DFT results

compound; symmetry; system; theory; remark; result
Fe3SnGe; -; (10-11) film, about 8 Å thick (on the ordered crystal's own axes), with Os for the outermost Fe; DFT-PBEsol; -; "mean distance to the nearest neighbour 2.490 Å; height between the outermost atoms 7.658 Å; distance from a replaced site to the nearest atom of the rest of the film 2.445 Å"
Ni5Pt4; -; thin (100)-oriented layer, about 8 Å thick ({110} on the underlying cubic axes), with Fe for the outermost Ni; DFT-PBEsol; -; "mean distance to the nearest neighbour 2.468 Å; height between the outermost atoms 6.562 Å; distance from a replaced site to the nearest atom of the rest of the film 2.393 Å"
Au3Pd8; -; thin (100)-oriented layer, about 8 Å thick ({510} on the underlying cubic axes), with Ni for the outermost Pd; DFT-PBEsol; -; "mean distance to the nearest neighbour 2.651 Å; height between the outermost atoms 7.280 Å; distance from a replaced site to the nearest atom of the rest of the film 2.422 Å"
CsPdO6I; P312; (11-20) surface, 7.7 Å film; hybrid DFT (HSE06); -; "mean distance to the nearest neighbour 1.972 Å; distance between the film's outermost nuclei 8.098 Å; shortest distance between two atoms 1.757 Å"
CuTiGe; P63mc; (11-20) surface, 6.1 Å film; DFT (r2SCAN); -; "mean distance to the nearest neighbour 2.490 Å; distance between the film's outermost nuclei 4.425 Å; shortest distance between two atoms 2.418 Å"
(100)-oriented tetragonal AgAl2Cu4 surface; I4/mmm; 6.0 Å film; DFT (r2SCAN); doubtful: the cells may differ in a second way, such as a distortion that only some of them made, so their differences needn't come from the stated change; "mean distance to the nearest neighbour 2.478 Å; distance between the film's outermost nuclei 4.821 Å; shortest distance between two atoms 2.418 Å"
(100)-oriented tetragonal HfNb2Si2 surface; P4/mbm; 13.6 Å film; DFT (r2SCAN); -; "mean distance to the nearest neighbour 2.559 Å; distance between the film's outermost nuclei 12.19 Å; shortest distance between two atoms 2.423 Å"
Sc2VC2; C2/c; (010) surface, 14.5 Å film; DFT (r2SCAN); -; "mean distance to the nearest neighbour 2.083 Å; distance between the film's outermost nuclei 14.21 Å; shortest distance between two atoms 1.938 Å"
(100)-oriented tetragonal AuCu2Mg surface; I4/mmm; 7.7 Å film; DFT (r2SCAN); -; "mean distance to the nearest neighbour 2.628 Å; distance between the film's outermost nuclei 6.053 Å; shortest distance between two atoms 2.586 Å"
(100)-oriented tetragonal Mg2Sn2Sr surface; P4/nmm; 9.5 Å film; DFT (r2SCAN); -; "mean distance to the nearest neighbour 2.971 Å; distance between the film's outermost nuclei 7.882 Å; shortest distance between two atoms 2.759 Å"
AgLa5Zn4; -; thin (110)-oriented layer, about 8 Å thick, with Cu for the outermost Ag; DFT-PBEsol; -; "mean distance to the nearest neighbour 3.097 Å; height between the outermost atoms 5.204 Å; distance from a replaced site to the nearest atom of the rest of the film 2.917 Å"
IrMgSc2; -; thin (110)-oriented layer, about 9 Å thick (on the ordered crystal's own axes), with Ru for the outermost Ir; DFT-PBEsol; -; "mean distance to the nearest neighbour 2.740 Å; height between the outermost atoms 6.912 Å; distance from a replaced site to the nearest atom of the rest of the film 2.577 Å"
(10-10)-oriented hexagonal PtScSn surface; P63mc; 7.8 Å film; DFT (r2SCAN); -; "mean distance to the nearest neighbour 2.688 Å; distance between the film's outermost nuclei 6.726 Å; shortest distance between two atoms 2.629 Å"
AlMoRu2; -; thin (110)-oriented layer, about 8 Å thick, with Co for the outermost Ru; DFT-PBEsol; -; "mean distance to the nearest neighbour 2.492 Å; height between the outermost atoms 6.497 Å; distance from a replaced site to the nearest atom of the rest of the film 2.436 Å"
Ir2Ni; Pnma; (001) surface, 3.9 Å film; DFT (r2SCAN); -; "mean distance to the nearest neighbour 2.498 Å; distance between the film's outermost nuclei 2.452 Å; shortest distance between two atoms 2.447 Å"
LaSc5Zn4; -; (101) film, about 10 Å thick (on the ordered crystal's own axes), with Mg for the outermost Sc; DFT-PBEsol; -; "mean distance to the nearest neighbour 2.856 Å; height between the outermost atoms 8.742 Å; distance from a replaced site to the nearest atom of the rest of the film 2.804 Å"
(010)-oriented orthorhombic BeS3Zn2 surface; Imm2; 21.9 Å film; hybrid DFT (HSE06); -; "mean distance to the nearest neighbour 2.182 Å; distance between the film's outermost nuclei 20.32 Å; shortest distance between two atoms 2.079 Å"
(010)-oriented orthorhombic B2Cr2Ni surface; Immm; 10.8 Å film; DFT (r2SCAN); -; "mean distance to the nearest neighbour 1.948 Å; distance between the film's outermost nuclei 10.11 Å; shortest distance between two atoms 1.676 Å"
Ru5Pt4; I4/mmm; (001) surface, 3.8 Å film; DFT (r2SCAN); -; "mean distance to the nearest neighbour 2.508 Å; distance between the film's outermost nuclei 2.092 Å; shortest distance between two atoms 2.438 Å"
HgBi2; P-3m1; (10-10) surface, 3.9 Å film; DFT (r2SCAN); -; "mean distance to the nearest neighbour 2.961 Å; distance between the film's outermost nuclei 1.804 Å; shortest distance between two atoms 2.961 Å"
(111)-oriented L12 TbTl3 surface; -; 5.4 Å film; DFT-PBEsol; not the ground state; "mean distance to the nearest neighbour 3.120 Å; distance between the film's outermost nuclei 2.936 Å; shortest distance between two atoms 3.114 Å"
(100)-oriented tetragonal AlCsTe2 surface; I4/mcm; 9.0 Å film; hybrid DFT (HSE06); -; "mean distance to the nearest neighbour 2.882 Å; distance between the film's outermost nuclei 7.456 Å; shortest distance between two atoms 2.640 Å"
ordered InSiTe2.5S0.5; -; ultrathin sheet; hybrid DFT (HSE06); -; "mean distance to the nearest neighbour 2.460 Å; height between the outermost atoms 3.814 Å; lattice constant a 6.901 Å; lattice constant b 12.08 Å; mean distance from Te to its nearest neighbour 2.505 Å; mean distance from S to its nearest neighbour 2.129 Å"
(10-10)-oriented hexagonal Ba2Pt3Zn6 surface; P-62m; 13.5 Å film; DFT (r2SCAN); -; "mean distance to the nearest neighbour 2.654 Å; distance between the film's outermost nuclei 11.60 Å; shortest distance between two atoms 2.468 Å"
LaPd2Sb2; P4/nmm; (100) surface, 9.3 Å film; DFT (r2SCAN); -; "mean distance to the nearest neighbour 2.732 Å; distance between the film's outermost nuclei 7.675 Å; shortest distance between two atoms 2.580 Å"
(110)-oriented tetragonal CoGaRuV surface; P4mm; 8.4 Å film; DFT-PBEsol; -; "mean distance to the nearest neighbour 2.404 Å; distance between the film's outermost nuclei 6.812 Å; shortest distance between two atoms 2.297 Å"
Pd3AuSb8; R-3; (0001) surface, 11.3 Å film; DFT (r2SCAN); -; "mean distance to the nearest neighbour 2.702 Å; distance between the film's outermost nuclei 10.66 Å; shortest distance between two atoms 2.635 Å"
CCaFe; -; thin (100)-oriented layer, about 12 Å thick (on the ordered crystal's own axes), with Cd for the outermost Ca; DFT-PBEsol; -; "mean distance to the nearest neighbour 2.181 Å; height between the outermost atoms 10.31 Å; distance from a replaced site to the nearest atom of the rest of the film 2.944 Å"
PSeTi; -; thin (001)-oriented layer, about 12 Å thick (on the ordered crystal's own axes), with Te for the outermost Se; DFT-PBEsol; -; "mean distance to the nearest neighbour 2.517 Å; height between the outermost atoms 11.61 Å; distance from a replaced site to the nearest atom of the rest of the film 2.786 Å"
(010)-oriented triclinic Au3GeSb surface; P-1; 12.4 Å film; DFT-PBEsol; -; "mean distance to the nearest neighbour 2.612 Å; distance between the film's outermost nuclei 10.94 Å; shortest distance between two atoms 2.469 Å"
(001)-oriented orthorhombic ordered Ta0.25Nb0.75O2 surface; Immm; 3.5 Å film; DFT (r2SCAN); -; "mean distance to the nearest neighbour 1.962 Å; distance between the film's outermost nuclei 2.527 Å; shortest distance between two atoms 1.946 Å"
Rb2NaRhF6; Fm-3m; (110) surface, 6.0 Å film; hybrid DFT (HSE06); -; "mean distance to the nearest neighbour 2.149 Å; distance between the film's outermost nuclei 5.403 Å; shortest distance between two atoms 1.937 Å"